Simulation summary

According to DSH+SOC, InGa6P7 in R3m has a computed energy band gap of 2.02 eV.

At the HSE06 hybrid DFT level, Sn3InO in Pm-3m (+2% biaxial strain in the (001) plane) shows a computed energy band gap of 0.00 eV.

According to HSE06 hybrid DFT, monoclinic Ag2B2SeTe3 in C2, no. 5 has a computed energy band gap of 1.79 eV.

At the HSE06 hybrid DFT level, tetragonal Cs2HfCl4Br2 in I4/mmm, no. 139 shows a computed energy band gap of 5.01 eV.